Computed values

formula	symmetry	functional	E<sub>f</sub> [eV per atom]	observed
Mo<sub>2</sub>B (dimolybdenum boride)	I4/m, #87	r2SCAN meta-GGA	-0.33	Mo2B (I4/mcm): formation enthalpy -25.5 kcal/mol (298 K)